Calculated properties

a single Co adatom at an A step (with a square microfacet) of Ir(111) / r²SCAN+rVV10 / distance to the nearest Ir atom (at the step's foot) 2.46 Å / Bader charge (at the step's foot) 0.54 e / magnitude of its Hirshfeld spin moment (at the step's foot) 2.24 μB